Q: What does r2SCAN+rVV10 give for the reaction SiH2Cl2 → SiH2Cl* + Cl* on amorphous Al2O3 film surface with an areal OH density of 7.2/nm² (cell footprint 1.11 nm²) (remark: this method missed its lab check on barriers; includes a surface proton's move; one patch of a glass that a learned potential made; other bonds change too; the slab has a lower form)?
A: The activation energy Ea referenced to the adsorbed state is 0.51 eV.

Task: estimate the RPBE on rescaled PBEsol geometries result for a freestanding 1.11-nm-thick (110)-oriented thin film of Pt (platinum) (space group #225) (8-monolayer film, J ∥ [001], 300 K) (remark: not checked against measurements).
Answer: width-normalised Sharvin conductance GSh/W 22.6 G₀/nm, Sharvin conductance per unit area 1.55 ×10¹⁵ S/m², ratio of ballistic conductance per cross-sectional area to that of the bulk 0.754 and fraction of bulk conductivity at the same constant scattering time 0.543

Task: estimate the rev-vdW-DF2 result for Al(Me-amd)(CH3)2 adsorbed on Ru(10-15) (Me-amd: N,N'-dimethylacetamidinate) (remark: this method missed its lab check; some starts fell apart, so it may be short-lived).
Answer: energy of adsorption (negative = exothermic) -3.06 eV and ΔEf [Al(s), CH4(g), NH3(g), H2(g) reference] 1.53 eV

Q: What does HISS give for an interstitial N2 in amorphous InGaZnO_x (In:Ga:Zn = 3:1:2) (averaged over sites adjacent to voids, EF at the CBM, relative to N2 gas) (remark: a learned potential made the glass; not checked against measurements; without dispersion)?
A: The formation energy in charge state 0 is 1.26 eV.